Simulation summary

LaFeGe₃ (I4mm) by DFT-r2SCAN => ρ_calc 7.13 g/cm^3, energy relative to the most stable decomposition products 32 meV/atom, E_coh 4.49 eV atom⁻¹, electronic density of states at the Fermi level N(EF) 0.32 per eV per atom
aluminum oxyfluoride (Pmn2₁) by DFT-r2SCAN => ρ_calc 3.67 g/cm^3, energy relative to the most stable decomposition products 89 meV/atom, E_coh 5.91 eV atom⁻¹